{"formula": "bare Ir(111)", "case": "ordered monolayer of the phosphonic acid C6H2F5O3P (R-PO(OH)2 → RPO3H* + ½ H2, R = pentafluorophenyl), 3.14 molecules per nm², 2 per cell", "xc": "rev-vdW-DF2", "mean molecule–substrate bond count [per molecule]": 2.5, "mean O_ads–Ir_surf bond length [Å]": 2.24}